First-principles data

Q: What does GGA-PBEsol give for Lu5In3 intermetallic (P6_3/mcm, #193) (r2SCAN-optimized geometry) (remark: a lower, magnetic state may exist)?
A: The ballistic conductance per unit area across the (0001) plane is 0.313 ×10¹⁵ S/m², the ballistic conductance per unit area across the (10-10) plane is 0.273 ×10¹⁵ S/m², the ballistic conductance per unit area across the (11-20) plane is 0.281 ×10¹⁵ S/m² and the ballistic conductance per unit area across the (10-11) plane is 0.308 ×10¹⁵ S/m².

Task: estimate the r²SCAN result for Y5Pt3 intermetallic (P6_3/mcm, #193) (r2SCAN-optimized geometry).
Answer: ballistic conductance per unit area across the (0001) plane 0.493 ×10¹⁵ S/m², ballistic conductance per unit area across the (10-10) plane 0.281 ×10¹⁵ S/m², ballistic conductance per unit area across the (11-20) plane 0.279 ×10¹⁵ S/m² and ballistic conductance per unit area across the (10-11) plane 0.421 ×10¹⁵ S/m²

Q: What does r²SCAN give for CaZn5 intermetallic (P6/mmm, #191) (r2SCAN-optimized geometry)?
A: The ballistic conductance per unit area across the (0001) plane is 0.570 ×10¹⁵ S/m², the ballistic conductance per unit area across the (10-10) plane is 0.560 ×10¹⁵ S/m², the ballistic conductance per unit area across the (11-20) plane is 0.589 ×10¹⁵ S/m² and the ballistic conductance per unit area across the (10-11) plane is 0.654 ×10¹⁵ S/m².

Task: estimate the HSE result for CaPdCd2 intermetallic (Pnma, #62) (structure optimized with r2SCAN, axes chosen so that b > a > c).
Answer: ballistic conductance per unit area across the (001) plane 0.427 ×10¹⁵ S/m², ballistic conductance per unit area across the (100) plane 0.461 ×10¹⁵ S/m², ballistic conductance per unit area across the (010) plane 0.514 ×10¹⁵ S/m², ballistic conductance per unit area across the (110) plane 0.501 ×10¹⁵ S/m², ballistic conductance per unit area across the (101) plane 0.441 ×10¹⁵ S/m² and ballistic conductance per unit area across the (011) plane 0.450 ×10¹⁵ S/m²

Task: estimate the HSE result for CaPb intermetallic (P4/mmm, #123) (r2SCAN-optimized geometry) (remark: the lattice has imaginary phonons at 295 K in one or more functionals).
Answer: ballistic conductance per unit area across the (001) plane 0.216 ×10¹⁵ S/m², ballistic conductance per unit area across the (100) plane 0.557 ×10¹⁵ S/m², ballistic conductance per unit area across the (110) plane 0.648 ×10¹⁵ S/m², ballistic conductance per unit area across the (101) plane 0.489 ×10¹⁵ S/m² and ballistic conductance per unit area across the (111) plane 0.602 ×10¹⁵ S/m²

Q: What does GGA-PBEsol give for AgMo6Se8 (R-3) (r2SCAN structure)?
A: The ballistic conductance per unit area across the (0001) plane is 0.191 ×10¹⁵ S/m², the ballistic conductance per unit area across the (10-10) plane is 0.202 ×10¹⁵ S/m², the ballistic conductance per unit area across the (11-20) plane is 0.197 ×10¹⁵ S/m² and the ballistic conductance per unit area across the (10-11) plane is 0.197 ×10¹⁵ S/m².

Q: What does r²SCAN give for η-AuSn4 (Ccce, #68) (structure optimized with r2SCAN, axes chosen so that b > a > c)?
A: The ballistic conductance per unit area across the (111) plane is 0.528 ×10¹⁵ S/m².

Q: What does GGA-PBEsol give for CaNiIn4 intermetallic (Cmcm, #63) (r²SCAN geometry, a < c < b setting)?
A: The ballistic conductance per unit area across the (111) plane is 0.523 ×10¹⁵ S/m².